DFT results

Compound  Space group  Functional  Remark  Enthalpy of mixing ΔH_mix from the R-3m end members NaCoO2 and NaTiO2 [meV atom⁻¹]
Na3TiCo2O6  C2/m  SevenNet-0 (machine-learned potential)  doubtful: the cell and its end members may not have kept one structure  -179.2